We ran at 2090 nm, r2SCAN carried to HSE06's gap by Miller's rule on BeHgS2 (I-42d) (wavelength: 2090) and found that its maximum phase-matched effective nonlinear coefficient at 2090 nm is 19.53 pm/V, its phase-matched second-harmonic figure of merit d_eff²/n³ at a fundamental wavelength of 2090 nm is 24.96 pm²/V², its d_powder(2090 nm) is 16.67 pm/V and its maximum SHG coefficient d for parallel pump and harmonic polarizations at 2090 nm is 22.77 pm/V.